- alpha-Mg3Sb2, positive charge carriers (holes): r²SCAN+SOC (remark: The undoped crystal's own electrons and holes change the coefficient by 10 μV/K or more up to 10¹⁸ per cm³ at 600 K and up to 10¹⁹ at 900 K, and the second set's often at heavier doping and lower temperature too. Those values, of which some even have their sign reversed, hang on the gap, and on giving electrons and holes the same relaxation time. r2SCAN usually makes a gap too narrow. HSE06 gives these bands a gap of 0.48 eV) Seebeck coefficient at 900 K (doping 1e+18 per cm³) -112 μV/K, Seebeck coefficient at 900 K (doping 1e+19 per cm³) 193 μV/K, Seebeck coefficient at 900 K (doping 1e+20 per cm³) 167 μV/K, Seebeck coefficient at 900 K (doping 1e+21 per cm³) 81 μV/K
- BaZr(BO3)2 (space group R-3c), electrons: r²SCAN+SOC Seebeck coefficient at 900 K (doping 1e+18 per cm³) -714 μV/K, Seebeck coefficient at 900 K (doping 1e+19 per cm³) -516 μV/K, Seebeck coefficient at 900 K (doping 1e+20 per cm³) -321 μV/K, Seebeck coefficient at 900 K (doping 1e+21 per cm³) -146 μV/K
- cubic Y3GaC (space group #221), positive charge carriers (holes): HSE06+SOC Seebeck coefficient at 900 K (doping 1e+18 per cm³) -14 μV/K, Seebeck coefficient at 900 K (doping 1e+19 per cm³) -12 μV/K, Seebeck coefficient at 900 K (doping 1e+20 per cm³) 13 μV/K, Seebeck coefficient at 900 K (doping 1e+21 per cm³) 98 μV/K
- tetragonal ordered BaZr0.5Ti0.5N2 (space group #99), positive charge carriers (holes): r²SCAN+SOC (remark: The undoped crystal's own electrons and holes change the coefficient by 10 μV/K or more up to 10¹⁸ per cm³ at 900 K, and the second set's often at heavier doping and lower temperature too. Those values hang on the gap, and on giving electrons and holes the same relaxation time. r2SCAN usually makes a gap too narrow. HSE06 gives these bands a gap of 1.86 eV) Seebeck coefficient at 900 K (doping 1e+18 per cm³) 695 μV/K, Seebeck coefficient at 900 K (doping 1e+19 per cm³) 561 μV/K, Seebeck coefficient at 900 K (doping 1e+20 per cm³) 367 μV/K, Seebeck coefficient at 900 K (doping 1e+21 per cm³) 189 μV/K
- orthorhombic Sr2CaAs2 (space group #72), positive charge carriers (holes): r²SCAN+SOC Seebeck coefficient at 900 K (doping 1e+18 per cm³) 675 μV/K, Seebeck coefficient at 900 K (doping 1e+19 per cm³) 478 μV/K, Seebeck coefficient at 900 K (doping 1e+20 per cm³) 287 μV/K, Seebeck coefficient at 900 K (doping 1e+21 per cm³) 125 μV/K
- AlPO4 (space group P21), holes: HSE06+SOC Seebeck coefficient at 900 K (doping 1e+18 per cm³) 823 μV/K, Seebeck coefficient at 900 K (doping 1e+19 per cm³) 625 μV/K, Seebeck coefficient at 900 K (doping 1e+20 per cm³) 426 μV/K, Seebeck coefficient at 900 K (doping 1e+21 per cm³) 230 μV/K
- monoclinic InSb3S6 (space group #11), electrons in the conduction band: HSE06+SOC Seebeck coefficient at 900 K (doping 1e+18 per cm³) -630 μV/K, Seebeck coefficient at 900 K (doping 1e+19 per cm³) -432 μV/K, Seebeck coefficient at 900 K (doping 1e+20 per cm³) -235 μV/K, Seebeck coefficient at 900 K (doping 1e+21 per cm³) -93 μV/K
- Ba2Ca2As2O (space group I4/mmm), electrons: r²SCAN+SOC (remark: The undoped crystal's own electrons and holes change the coefficient by 10 μV/K or more up to 10¹⁸ per cm³ at 900 K, and the second set's often at heavier doping and lower temperature too. Those values hang on the gap, and on giving electrons and holes the same relaxation time. r2SCAN usually makes a gap too narrow. HSE06 gives these bands a gap of 0.97 eV) Seebeck coefficient at 900 K (doping 1e+18 per cm³) -376 μV/K, Seebeck coefficient at 900 K (doping 1e+19 per cm³) -310 μV/K, Seebeck coefficient at 900 K (doping 1e+20 per cm³) -141 μV/K